When the 180° polarization domain wall on (10-10) in wurtzite-structure MgSe (the zigzag inversion boundary IDB*, at +3% biaxial strain across the polar axis) is calculated with LDA on r2SCAN+rVV10 geometries (remark: not checked against measurements), the domain wall formation energy (DWE) is 59 mJ/m² and the E_a for one-step motion of the whole domain wall, per unit area is 110.1 mJ/m². We ran r2SCAN+rVV10 on the 180° domain wall on (11-20) in wurtzite GaN (the armchair inversion boundary, at +2% biaxial strain across the polar axis) (remark: not checked against measurements) and found that its domain wall formation energy (DWE) is 351.1 mJ/m², its E_a for one-step motion of the whole domain wall, per unit area is 274.4 mJ/m², its zero-barrier field for rigid domain-wall motion at 0 K is 24 MV/cm and its ΔP across the domain wall is 253.5 μC/cm2. When the 180° ferroelectric domain wall parallel to (010) in the polar orthorhombic (Pca2_1) phase of HfO2 (with the tetragonal pattern kept and the polar layers in register, strained across the polar axis by -1.5% along a and 0% along b) is calculated with r2SCAN+rVV10 (remark: not checked against measurements), the domain wall formation energy (DWE) is 445.1 mJ/m², the wall-migration barrier for the entire wall advancing one step, each O staying in its own cation tetrahedron is 55.0 mJ/m², the zero-barrier field for whole-wall motion (T = 0 K, oxygen remaining in its tetrahedral cation cage) is 3.6 MV/cm, the polarization jump across the domain wall, O kept within its cation tetrahedron is 112.6 μC/cm2 and the wall-normal expansion is 8 pm. We ran PBEsol on the 180° polarization domain wall on (10-10) in wurtzite-structure BN (the zigzag inversion boundary IDB*, at -4% biaxial strain across the polar axis) (remark: not checked against measurements) and found that its domain wall formation energy (DWE) is 980.4 mJ/m² and its ΔP across the domain wall is 458.7 μC/cm2.